BaCaTi₂O₆ [Amm2]
functional: DFT (r2SCAN)
electron mass (along a): 0.57 m_e
electron mass (along b): 0.58 m_e
electron mass (along c): 31 m_e

CdAs2O6 [P-31m]
functional: DFT (r2SCAN)
bulk over shear modulus: 2.19
longitudinal sound speed: 6.41 km/s
transverse sound speed: 3.41 km/s
mean sound speed: 3.81 km/s
Debye temperature: 509 K
minimum lattice thermal conductivity: 1.5 W/(m K)

Ca3Pt9GeB2 [P-3m1]
functional: DFT (r2SCAN)
interband ε2 (0.5 eV): 39
interband ε2 (0.75 eV): 27
interband ε2 (1 eV): 29
interband ε2 (1.25 eV): 23
interband ε2 (1.5 eV): 25
interband ε2 (2 eV): 27

Y₂Pt₂Si [C2/c]
functional: DFT (r2SCAN)
unscreened plasma energy of free electrons: 2.60 eV
least unscreened plasma energy over polarisations: 2.06 eV
lowest plasmon: 14.79 eV
sunlight absorbed by an opaque piece: 44 %
daylight through a 10 nm film: 32 %
width of hyperbolic range: 0.00 eV

ZnBe2Se3 [Cc]
functional: DFT (r2SCAN)
mean Bader basin volume (Zn): 14.0 Å³
mean Bader basin volume (Be): 2.4 Å³
mean Bader basin volume (Se): 31.5 Å³

Ce₃Pr₂TbN₆ [C2/m]
functional: hybrid DFT (HSE06)
remark: 4f moments left out
sizes of the largest moments within atomic spheres (Ce): 0.78 μB

HfZr₃O₈ [I-42m]
functional: DFT (r2SCAN)
electrons per atom (filled shells, Hf 5d): 1.6
band centre from the valence band top (filled shells, Hf 5d): -3.16 eV
electrons per atom (filled shells, Zr 4d): 1.7
band centre from the valence band top (filled shells, Zr 4d): -3.10 eV
electrons per atom (filled shells, O 2p): 4.9
band centre from the valence band top (filled shells, O 2p): -2.12 eV

RbSb₂O₄(PO₄) [C2/c]
functional: DFT (r2SCAN)
r2SCAN gap without the coupling: 3.21 eV